Calculated properties

Ru(0001) (clean), band of the symmetric Ru-Al stretch of Al bonded to two C and three Ru (mixed with the motion of the slab's own bonds; one mode per cell) at the reacting site after the step AlMe3 → AlMe2* + Me*, 1.0 nm² per periodic cell by r²SCAN+rVV10 (remark: such values missed their lab check in r2SCAN+rVV10; the product may have lower forms) -> harmonic frequency ω 301 cm-1, harmonic frequency ω of the deuterated analog (D for H) 284 cm-1